{"compound": "Y8IrZn2", "space_group": "No. 12", "system": "(110) slab, 9.6 Å thick film", "method": "N12", "remark": "doubtful: it includes the strain energy of another functional's geometry", "specific surface energy [J m-2]": 1.20}
{"compound": "ZrTiZnGa", "space_group": "No. 119", "system": "(100) slab, 6.2 Å thick film", "method": "HSE06", "remark": "doubtful: it includes the strain energy of another functional's geometry", "specific surface energy [J m-2]": 1.72}
{"compound": "TiAl3N4", "space_group": "No. 139", "system": "(100) slab, 8.2 Å thick film", "method": "r2SCAN", "specific surface energy [J m-2]": 1.46}
{"compound": "PdNi5", "space_group": "No. 187", "system": "(11-20) slab, 7.6 Å thick film", "method": "MACE-MPA-0 (machine-learned potential)", "specific surface energy [J m-2]": 2.29}
{"compound": "Y2ZnAl", "space_group": "No. 225", "system": "(110) slab, 7.5 Å thick film", "method": "vdW-DF-C09", "remark": "doubtful: it includes the strain energy of another functional's geometry", "specific surface energy [J m-2]": 1.48}
{"compound": "Sc3HfPd4", "space_group": "No. 166", "system": "(11-20) slab, 6.9 Å thick film", "method": "PBEsol", "specific surface energy [J m-2]": 1.39}
{"compound": "InAlAsSb", "space_group": "No. 31", "system": "(110) slab, 11.2 Å thick film", "method": "SCAN", "remark": "doubtful: it includes the strain energy of another functional's geometry", "specific surface energy [J m-2]": 0.53}
{"compound": "Ca3Mg2In2", "space_group": "No. 71", "system": "(010) slab, 10.0 Å thick film", "method": "BLYP", "specific surface energy [J m-2]": 0.63}
{"compound": "Ba2CuZn", "space_group": "No. 194", "system": "(10-10) slab, 11.6 Å thick film", "method": "PET-OMat-S (machine-learned potential)", "specific surface energy [J m-2]": 0.42}
{"compound": "MoCoNi2Si5", "space_group": "Imm2", "system": "(010) surface, 5.7 Å film", "method": "PET-OMat-S (machine-learned potential)", "specific surface energy [J m-2]": 1.57}
{"compound": "Ti3SnC", "space_group": "No. 127", "system": "(100) slab, 8.9 Å thick film", "method": "PBEsol", "specific surface energy [J m-2]": 2.25}
{"compound": "Li2O", "space_group": "Fm-3m", "system": "(110) surface, 8.1 Å film", "method": "SCAN", "remark": "doubtful: it includes the strain energy of another functional's geometry", "specific surface energy [J m-2]": 1.12}
{"compound": "CrRu3", "space_group": "No. 44", "system": "(100) slab, 6.7 Å thick film", "method": "PBEsol", "remark": "doubtful", "specific surface energy [J m-2]": 3.50}
{"compound": "YPd2Si", "space_group": "No. 62", "system": "(100) slab, 10.9 Å thick film", "method": "rMS-RPBEl", "remark": "doubtful: it includes the strain energy of another functional's geometry", "specific surface energy [J m-2]": 1.64}
{"compound": "Rb2NiCl5", "space_group": "No. 107", "system": "(100) slab, 17.6 Å thick film", "method": "PBEsol", "specific surface energy [J m-2]": 0.14}
{"compound": "Ag4Zn5Al", "space_group": "No. 123", "system": "(110) slab, 7.9 Å thick film", "method": "PBEsol", "specific surface energy [J m-2]": 1.14}
{"compound": "HfCoSi", "space_group": "P4/nmm", "system": "(100) surface, 5.5 Å film", "method": "HSE06", "remark": "doubtful: it includes the strain energy of another functional's geometry", "specific surface energy [J m-2]": 2.76}
{"compound": "Ba2TbSbO6", "space_group": "No. 225", "system": "(110) slab, 6.0 Å thick film", "method": "PBEsol+SOC", "specific surface energy [J m-2]": 1.38}
{"compound": "BeAg2SnS4", "space_group": "No. 121", "system": "(100) slab, 10.5 Å thick film", "method": "r2SCAN+SOC", "remark": "doubtful: it includes the strain energy of another functional's geometry", "specific surface energy [J m-2]": 0.76}
{"compound": "Li4CuNCl2", "space_group": "No. 71", "system": "(100) slab, 9.0 Å thick film", "method": "MS0", "remark": "doubtful: it includes the strain energy of another functional's geometry", "specific surface energy [J m-2]": 0.90}
{"compound": "Ba4AgIn", "space_group": "No. 123", "system": "(101) slab, 15.9 Å thick film", "method": "rev-vdW-DF2", "remark": "doubtful: it includes the strain energy of another functional's geometry", "specific surface energy [J m-2]": 0.54}
{"compound": "LiF2H", "space_group": "No. 166", "system": "(10-10) slab, 4.3 Å thick film", "method": "vdW-DF2", "specific surface energy [J m-2]": 0.68}
{"compound": "CoPt2Al4", "space_group": "R-3m", "system": "(0001) surface, 13.5 Å film", "method": "LDA", "specific surface energy [J m-2]": 1.55}
{"compound": "Si2CSn", "space_group": "Fmm2", "system": "(100) surface, 16.5 Å film", "method": "PBEsol", "specific surface energy [J m-2]": 1.03}